Computed values

Task: estimate the r2SCAN+rVV10 result for a Cu atom (in CHCuO2; bonded to 2 O and C, and to 2 O of the surface) of the adsorbed product of the step O-Cu(hfac)* + HCOOH → O-Cu(O2CH)* + Hhfac (earlier: Cu(hfac)2 binds at O-H and loses hfac as Hhfac) on α-cristobalite SiO2 (101) with silanol number αOH = 4.9 nm⁻² (single silanols) (coverage 0.61 per nm²) (remark: the product may have lower forms).
Answer: Cu-O bond length (min) 1.95 angstrom, longest Cu-O bond distance 2.01 angstrom, Cu-C bond distance 2.30 angstrom, shortest Cu–O bond length to the surface 1.85 angstrom, longest adsorbate–surface Cu–O bond 2.07 angstrom and vertical position with respect to the top non-H surface atom prior to adsorption 0.6 angstrom